Calculated properties

[r2SCAN meta-GGA] hexagonal La-Rh-Zn compound LaRhZn [P-62m, hexagonal]: colour parameter L* = 80, CIELAB a* = -4, CIE 1976 b* coordinate = 3, CIELAB chroma C* = 5
[r2SCAN meta-GGA] monoclinic La-Ru-Al compound La8RuAl2 [C2/m, monoclinic]: colour parameter L* = 82, CIELAB a* = 0.00, CIE 1976 b* coordinate = -1, CIELAB chroma C* = 1
[r2SCAN+U] orthorhombic nickel manganese iridium oxide Ni2MnIrO8 [Cmmm, orthorhombic]: colour parameter L* = 64, CIELAB a* = 2, CIE 1976 b* coordinate = 9, CIELAB chroma C* = 9
[r2SCAN meta-GGA] β-Mn-type Mo3Re2C: colour parameter L* = 83, CIELAB a* = -1, CIE 1976 b* coordinate = 5, CIELAB chroma C* = 5
[r2SCAN meta-GGA] orthorhombic Y-Mg compound Y3Mg [Immm, orthorhombic]: colour parameter L* = 80, CIELAB a* = -1, CIE 1976 b* coordinate = 0.00, CIELAB chroma C* = 1
[r2SCAN meta-GGA] Mg2ZnAl [Pmmm]: colour parameter L* = 93, CIELAB a* = -1, CIE 1976 b* coordinate = -1, CIELAB chroma C* = 1
[r2SCAN meta-GGA] trigonal Mg-Ag-Ga compound Mg7Ag2Ga [P3m1, trigonal]: colour parameter L* = 89, CIELAB a* = 0.00, CIE 1976 b* coordinate = -3, CIELAB chroma C* = 3
[r2SCAN meta-GGA] tetragonal Pd-Cu-Zn compound Pd2CuZn [P4/mmm, tetragonal]: colour parameter L* = 81, CIELAB a* = 1, CIE 1976 b* coordinate = 5, CIELAB chroma C* = 6
[r2SCAN meta-GGA] tetragonal calcium copper gallium germanide Ca2Cu3GaGe4 [P-4m2, tetragonal]: colour parameter L* = 74, CIELAB a* = 2, CIE 1976 b* coordinate = -4, CIELAB chroma C* = 4
[r2SCAN meta-GGA] orthorhombic scandium nickel germanide ScNi5Ge2 [Immm, orthorhombic]: colour parameter L* = 79, CIELAB a* = 4, CIE 1976 b* coordinate = 6, CIELAB chroma C* = 7
[r2SCAN meta-GGA] monoclinic Mg-Sn-Bi compound Mg4SnBi [C2/m, monoclinic]: colour parameter L* = 72, CIELAB a* = 1, CIE 1976 b* coordinate = -9, CIELAB chroma C* = 9
[r2SCAN meta-GGA] rhombohedral Ba-Pt-Au compound BaPt2Au [R-3m, rhombohedral]: colour parameter L* = 75, CIELAB a* = 5, CIE 1976 b* coordinate = 7, CIELAB chroma C* = 9
[r2SCAN meta-GGA] Pt2AgZn3 [P4/mmm]: colour parameter L* = 83, CIELAB a* = 2, CIE 1976 b* coordinate = 12, CIELAB chroma C* = 13
[r2SCAN meta-GGA] tetragonal La-Sc-Zn compound La3ScZn4 [P4/mmm, tetragonal]: colour parameter L* = 81, CIELAB a* = 2, CIE 1976 b* coordinate = -3, CIELAB chroma C* = 3
[r2SCAN meta-GGA] rhombohedral indium tin oxide In3SnO6 [R-3, rhombohedral]: colour parameter L* = 13, CIELAB a* = 16, CIE 1976 b* coordinate = -21, CIELAB chroma C* = 27
[r2SCAN meta-GGA] orthorhombic Y-Ru-Ag compound Y6Ru5Ag [Immm, orthorhombic]: colour parameter L* = 74, CIELAB a* = 4, CIE 1976 b* coordinate = 7, CIELAB chroma C* = 8
[r2SCAN meta-GGA] orthorhombic Ni-Pd-Pt compound Ni2PdPt [Cmmm, orthorhombic]: colour parameter L* = 86, CIELAB a* = 0.00, CIE 1976 b* coordinate = 4, CIELAB chroma C* = 4
[r2SCAN meta-GGA] cubic Sc-Ni-Pt-Zn compound ScNiPtZn [F-43m, cubic]: colour parameter L* = 77, CIELAB a* = -1, CIE 1976 b* coordinate = 12, CIELAB chroma C* = 12
[r2SCAN meta-GGA] monoclinic strontium gold phosphide Sr3Au4P2 [C2/m, monoclinic]: colour parameter L* = 73, CIELAB a* = -4, CIE 1976 b* coordinate = 2, CIELAB chroma C* = 5
[r2SCAN meta-GGA] monoclinic scandium hafnium zirconium arsenide ScHf2ZrAs4 [P2/m, monoclinic]: colour parameter L* = 66, CIELAB a* = 0.00, CIE 1976 b* coordinate = -2, CIELAB chroma C* = 2
[r2SCAN+rVV10] orthorhombic magnesium antimonide MgSb [Pnma, orthorhombic]: colour parameter L* = 71, CIELAB a* = 4, CIE 1976 b* coordinate = 6, CIELAB chroma C* = 7
[r2SCAN+rVV10] tetragonal lanthanum yttrium silver antimonide LaYAg2Sb4 [P4mm, tetragonal]: colour parameter L* = 73, CIELAB a* = 0.00, CIE 1976 b* coordinate = -2, CIELAB chroma C* = 2
[r2SCAN meta-GGA] Pd4CuGaP [P4/mmm]: colour parameter L* = 80, CIELAB a* = -3, CIE 1976 b* coordinate = 2, CIELAB chroma C* = 3
[r2SCAN meta-GGA] Nb14RuIr [Cmmm]: colour parameter L* = 84, CIELAB a* = 0.00, CIE 1976 b* coordinate = 5, CIELAB chroma C* = 5